Calculated properties

crystal	space group	system	theory	near-Fermi-level density of states (DOS, window half-width ≈ 0.2 eV) [states/eV per atom]
Zn4Sc2YMg	R-3m	-	DFT (r2SCAN)	0.628
Zn3Au2 (100)	Fdd2	9.2 Å film	DFT (PBEsol)	0.310
RuTa2Sc (010)	Immm	9.0 Å film	DFT-LDA	0.894
Sc4CP2 (010)	Pbam	5.2 Å film	hybrid DFT (HSE06)	0.773
MnTiSb (001)	P4/nmm	6.0 Å film	DFT (PBEsol)	0.428
BiZrHfSb (11-20)	P-3m1	6.2 Å film	DFT (PBEsol)	0.587
Ag5Au (110)	P4/mmm	4.1 Å film	r2SCAN+SOC	0.262
Ca3Sn	P63/mmc	(10-10) surface, 12.3 Å film	hybrid DFT (HSE06)	0.291